{"compound": "Au2 Ba3", "space_group": "R-3, No. 148", "method": "r2SCAN meta-GGA", "nearest-neighbour Ba–Au distance [Å]": 3.35}
{"compound": "Sc2Ni9Al", "space_group": "P4/mmm", "method": "r2SCAN meta-GGA", "nearest-neighbour Ni–Al distance [Å]": 2.47, "distance between nearest nickel atoms [Å]": 2.47, "nearest-neighbour Sc–Ni distance [Å]": 2.57}
{"compound": "Bi1 Cd1 Cs2 H1", "space_group": "P21/m, No. 11", "method": "r²SCAN+rVV10", "nearest-neighbour Cd–H distance [Å]": 1.87, "nearest-neighbour Cd–Bi distance [Å]": 2.86, "nearest-neighbour Cs–H distance [Å]": 3.15}
{"compound": "NiWO(PO4)2", "space_group": "Pnma", "method": "r²SCAN+U", "nearest-neighbour P–O distance [Å]": 1.50, "nearest-neighbour W–O distance [Å]": 1.77, "nearest-neighbour Ni–O distance [Å]": 1.97}